Simulation summary

Q: What does r2SCAN meta-GGA give for NbPd4Au3 (I4/mmm)?
A: The unscreened plasma energy of free electrons is 3.55 eV, the least unscreened plasma energy over polarisations is 2.44 eV, the lowest plasmon is 23.71 eV, the plasmonic quality −ε1/ε2 at 633 nm is 0.06, the sunlight absorbed by an opaque piece is 37 % and the daylight through a 10 nm film is 12 %.